Computed values

crystal & space group & system & method & 3rd-order/2nd-order force ratio in percent for thermal displacements with classical statistics & four-phonon share of heat-carrying phonon scattering in per cent & coherences' conductivity κ_C as a percentage of total lattice thermal conductivity \\
\hline
K2MoO2S2 & C2/c & at 300 K & r2SCAN+rVV10 & 16 & 16 & 15 \\
CdP2 & I4_122 & for T = 300 K & r²SCAN & 16 & 8 & 1 \\
Nb3B2 & P4/mbm & for T = 300 K & r²SCAN & 9 & 7 & 0.00 \\
PtZn2O4 & Imma & for T = 600 K & r²SCAN & 21 & 12 & 5 \\